DFT results

We ran r2SCAN on a neutral Ti vacancy ($\mathrm{V_{Ti}}$) (site 2 of 2) in zirconium titanium nitride (Zr$_{4}$Ti$_{3}$N$_{7}$) (P$\bar{1}$, triclinic) (calculated in a cell of 28 atoms) and found that its mean radial shift ⟨Δr⟩ of the defect's first neighbours (negative if inward) is 0.121 angstrom and its displacement d$_{max}$ of the most displaced host atom is 0.158 angstrom.

When a neutral Al-on-In antisite (site 2 of 2) in In3Ga3Al2P8 (Pmm2) (64-atom cell) is calculated with r2SCAN, the mean radial shift ⟨Δr⟩ of the defect's first neighbours (negative if inward) is -0.144 angstrom and the displacement d$_{max}$ of the most displaced host atom is 0.152 angstrom.